Compound, Theory, Remark, Result
a-Al0.77Hf0.17Sr0.06Ox, r²SCAN with HSE06's shift, a learned potential made the glass, calculated Tauc gap 5.99 eV; refractive index (633 nm) 1.765
a-Ge0.34Sb0.33Te0.33, r²SCAN with HSE06's shift, "a learned potential made the glass; this method failed a lab check: Tauc gap, between like materials", calculated Tauc gap 0.337 eV
a-As0.36S0.36Ge0.28, r²SCAN with HSE06's shift, "a learned potential made the glass; this method failed a lab check: Tauc gap, between like materials", calculated Tauc gap 1.24 eV
a-Te0.38S0.22Ge0.2Sb0.2, r²SCAN with HSE06's shift, "a learned potential made the glass; this method failed a lab check: Tauc gap, between like materials", calculated Tauc gap 0.825 eV
a-Si0.93Zn0.07Ox, r²SCAN with HSE06's shift, a learned potential made the glass, calculated Tauc gap 6.49 eV; refractive index (633 nm) 1.483
a-Ge0.42S0.36As0.22, r²SCAN with HSE06's shift, "a learned potential made the glass; this method failed a lab check: Tauc gap, between like materials", calculated Tauc gap 0.889 eV
a-Se0.52Ge0.32Te0.16, r²SCAN with HSE06's shift, "a learned potential made the glass; this method failed a lab check: Tauc gap, between like materials", calculated Tauc gap 1.31 eV
amorphous Hf76Nb24 oxide, r²SCAN with HSE06's shift, a learned potential made the glass, calculated Tauc gap 4.44 eV; refractive index (633 nm) 2.126
a-Hf0.7Al0.3Ox, r²SCAN with HSE06's shift, a learned potential made the glass, calculated Tauc gap 5.57 eV; refractive index (633 nm) 2.006
a-Se0.4Sb0.35Ge0.25, r²SCAN with HSE06's shift, "a learned potential made the glass; this method failed a lab check: Tauc gap, between like materials", calculated Tauc gap 0.674 eV
a-Zr0.48Ta0.29Al0.18Si0.05Ox, r²SCAN with HSE06's shift, a learned potential made the glass, calculated Tauc gap 5.01 eV; refractive index (633 nm) 2.032
amorphous Al39Si30K21Ca10 oxide, r²SCAN with HSE06's shift, a learned potential made the glass, calculated Tauc gap 5.86 eV; refractive index (633 nm) 1.550